Compound & Theory & Remark & Relative enthalpy ΔH of the singlet TS in step 2 of 2 at 298 K (separated reactants as zero) [kJ mol⁻¹] \\
\hline
ligand-exchange pathway from WF6 + BH3 to WHF5 + BH2F in the gas phase & PBE0-D3(BJ)//ωB97X-D3(BJ) (ωB97X-V for some structures) & not checked against measurements & 16.2 \\